Formula; Symmetry; Theory; Result
rhombohedral Mn3VSb2(PO4)6; #146; r²SCAN+U; "3d-projected electron count per Mn site in the occupied bands 5.0; VBM-referenced center of mass of the occupied Mn 3d partial DOS -3.08 eV; 3d-projected electron count per V site in the occupied bands 2.9; VBM-referenced center of mass of the occupied V 3d partial DOS -3.95 eV; 5s-projected electron count per Sb site in the occupied bands 1.7; VBM-referenced center of mass of the occupied Sb 5s partial DOS -7.47 eV"
tetragonal Ca2FeZnN; #123; r2SCAN; "3d-projected electron count per Fe site in the occupied bands 6.6; DOS-weighted average of E − E_F over occupied Fe 3d states -2.68 eV; 3d-projected electron count per Zn site in the occupied bands 10; DOS-weighted average of E − E_F over occupied Zn 3d states -7.32 eV; 2p-projected electron count per N site in the occupied bands 4.6; DOS-weighted average of E − E_F over occupied N 2p states -3.92 eV"
monoclinic KAg3Te2; #12; r²SCAN+rVV10; "3p-projected electron count per K site in the occupied bands 6.0; VBM-referenced center of mass of the occupied K 3p partial DOS -14.58 eV; 4d-projected electron count per Ag site in the occupied bands 9.9; VBM-referenced center of mass of the occupied Ag 4d partial DOS -4.44 eV; 5s-projected electron count per Te site in the occupied bands 1.8; VBM-referenced center of mass of the occupied Te 5s partial DOS -11.35 eV"
Cr2Ti3Nb(PO4)6; P1; r²SCAN+U; "3p-projected electron count per P site in the occupied bands 1.0; VBM-referenced center of mass of the occupied P 3p partial DOS -7.76 eV; 2p-projected electron count per O site in the occupied bands 5.0; VBM-referenced center of mass of the occupied O 2p partial DOS -5.56 eV"
Cs2Pd3S4; Fmmm; r²SCAN+rVV10; "5p-projected electron count per Cs site in the occupied bands 6.0; VBM-referenced center of mass of the occupied Cs 5p partial DOS -8.43 eV; 4d-projected electron count per Pd site in the occupied bands 8.9; VBM-referenced center of mass of the occupied Pd 4d partial DOS -2.50 eV; 3p-projected electron count per S site in the occupied bands 4.7; VBM-referenced center of mass of the occupied S 3p partial DOS -2.92 eV"
monoclinic MnVSe4; #12; r²SCAN+rVV10; "3d-projected electron count per Mn site in the occupied bands 5.4; DOS-weighted average of E − E_F over occupied Mn 3d states -3.43 eV; 3d-projected electron count per V site in the occupied bands 3.7; DOS-weighted average of E − E_F over occupied V 3d states -2.11 eV; 4p-projected electron count per Se site in the occupied bands 4.5; DOS-weighted average of E − E_F over occupied Se 4p states -3.04 eV"
tetragonal Ti2Ni2In; #136; r2SCAN; "5p-projected electron count per In site in the occupied bands 2.7; DOS-weighted average of E − E_F over occupied In 5p states -3.14 eV"
monoclinic Li2Ba3UO6; #12; r²SCAN+U; "2p-projected electron count per O site in the occupied bands 5.0; DOS-weighted average of E − E_F over occupied O 2p states -4.20 eV"